Simulation summary

TiWMo2Si8 [P4/mmm, #123]; r²SCAN; intrinsic resistivity at 300 K: 22 uOhm cm
Ti2Ge [P4/nmm]; GGA-PBEsol; intrinsic resistivity at 300 K: 42 uOhm cm
Zr6C2B [P-31m, #162], in the Zr6C2N lattice; GGA-PBEsol; intrinsic resistivity at 300 K: 42 uOhm cm
Mo2RuNi [Pmm2, #25]; GGA-PBEsol; intrinsic resistivity at 300 K: 30 uOhm cm